(100) surface of TiN, initially bare, where 1.4 N per nm² are each replaced by 2 O, recoil ejection of TiO2 from the surface, TiO2 with its shared ligands kicked outward normal to the surface, its Ti bonded to 4 surface N atoms and its O atoms making 4 bonds to surface Ti, Ti 1.65 Å under the uppermost atom, 0.71 nm², 0 K; r2SCAN molecular dynamics (remark: not checked against measurements); estimated final outward KE of escaped TiO2 following a recoil of 13.15 eV 0.91 eV; estimated final outward KE of escaped TiO2 following a recoil of 16.79 eV 4.80 eV